Calculated properties

Q: What does HSE06 hybrid DFT give for D022 VNi$_{3}$ (+1.5% equibiaxial strain in (001))?
A: The density of states within about 0.2 eV of the Fermi level is 0.358 states/eV per atom, the mean Fermi velocity is 4.600 10⁵ m/s, the energy relative to the unstrained cell is 4.975 meV/atom and the mean in-plane stress, positive in tension is 4.807 GPa.

Task: estimate the BEEF-vdW result for TiAg$_{2}$In (P2/m) (with the lattice vectors of ZrAg$_{2}$In).
Answer: density of states within about 0.2 eV of the Fermi level 0.781 states/eV per atom and mean Fermi velocity 3.277 10⁵ m/s